{"compound": "Cs3PSe2S", "space_group": "Cm", "method": "SevenNet-0 (machine-learned potential)", "volume [Å³/atom]": 40.4}
{"compound": "RhFe2Zr3", "space_group": "P4/mmm", "method": "DFT-r2SCAN", "volume [Å³/atom]": 16.8}
{"compound": "NiIrCu12", "space_group": "P-1", "method": "DFT-r2SCAN", "volume [Å³/atom]": 11.6}
{"compound": "Sc4BBr3Cl2", "space_group": "C2/m", "method": "DFT-PBEsol", "volume [Å³/atom]": 21.8}